compound	symmetry	case	method	result
Zr5TaSi4	P4/m	neutral missing Si atom (v_Si), supercell size: 30 atoms	HSE06 hybrid DFT	mean density of states in a window of roughly ±0.4 eV centred on EF 0.556 states/eV per atom
Ti2WNi	Fm-3m	neutral Ti on the Ni site (Ti_Ni), supercell size: 32 atoms	DFT (PBEsol)	mean density of states in a window of roughly ±0.4 eV centred on EF 0.759 states/eV per atom
1T-vanadium diselenide	P-3m1	-	rVV10+SOC	mean density of states in a window of roughly ±0.4 eV centred on EF 0.721 states/eV per atom; largest atomic spin magnetic moment 0.832 μB; maximum absolute site-resolved orbital moment m_orb 0.013 μB
Ca2RhPt3Si4	C222	-	HSEsol	mean density of states in a window of roughly ±0.4 eV centred on EF 0.276 states/eV per atom